clean α-Al₂O₃(11̄02) surface, ordered monolayer of the thiol C18H38S (R-SH → RS* + H*, R = octadecyl, H* on a surface anion), packing density 4.11 molecules/nm², 1 per supercell
functional: rev-vdW-DF2
remark: this kind of calculation missed its lab check; such tilts were far too large
tail-group tilt (from surface normal): 47 deg

bare monoclinic ZrO₂(1̄11) substrate, ordered monolayer of the carboxylic acid C13H10O2 (R-COOH → RCOO* + H*, R = biphenyl-4-yl, H* on a surface anion), packing density 2.25 molecules/nm², 1 per supercell
functional: rev-vdW-DF2
remark: this kind of calculation missed its lab check; such tilts were far too large
tail-group tilt (from surface normal): 58 deg

bare Ag(111), ordered monolayer of the phosphonic acid C10H6F17O3P (R-PO(OH)2 → RPO3* + H2, R = 1H,1H,2H,2H-perfluorodecyl), 3.47 molecules per nm², 1 per cell
functional: rev-vdW-DF2
remark: this kind of calculation missed its lab check; such tilts were far too large
tail-group tilt (from surface normal): 25 deg

bare tetragonal SrTiO3(001), SrO-ended, ordered monolayer of the carboxylic acid C9H18O2 (R-COOH → RCOO* + H*, R = octyl, H* on a surface anion), packing density 3.3 molecules/nm², 1 per supercell
functional: rev-vdW-DF2
remark: this kind of calculation missed its lab check; such tilts were far too large
tail-group tilt (from surface normal): 55 deg

pristine Al(111), ordered monolayer of the sulfonic acid C10H5F17O3S (R-SO3H → RSO3* + ½ H2, R = 1H,1H,2H,2H-perfluorodecyl), packing density 2.9 molecules/nm², 1 per supercell
functional: rev-vdW-DF2
remark: this kind of calculation missed its lab check; such tilts were far too large
tail-group tilt (from surface normal): 46 deg

pristine Ta(110), ordered monolayer of the phosphonic acid C10H6F17O3P (R-PO(OH)2 → RPO3* + H2, R = 1H,1H,2H,2H-perfluorodecyl), packing density 3.26 molecules/nm², 1 per supercell
functional: rev-vdW-DF2
remark: this kind of calculation missed its lab check; such tilts were far too large
tail-group tilt (from surface normal): 35 deg

pristine Ir(111), ordered monolayer of the phosphonic acid C8H19O3P (R-PO(OH)2 → RPO3* + H2, R = octyl), packing density 3.93 molecules/nm², 1 per supercell
functional: rev-vdW-DF2
remark: this kind of calculation missed its lab check; such tilts were far too large
tail-group tilt (from surface normal): 46 deg